Computed values

FeOCl·H2O (space group P21) by r²SCAN+rVV10 → atomic volume 13.2 Å³/atom
Li2SrMgP2 (space group P-3m1) by r²SCANh → computed band gap 1.57 eV